Simulation summary

We ran r2SCAN on Pb3CdSe4 [C2/m] ((100)-plane biaxial strain: -1.5%) and found that its longest distance from Se to its first shell of neighbours is 3.141 Å and its strain normal to the (100) plane is 1.611 %.
When Cd3SSe2 [Cm] (-0.5% uniaxial strain along [001]) is calculated with r2SCAN, the longest distance from Se to its first shell of neighbours is 2.672 Å and the mean transverse strain is 0.158 %.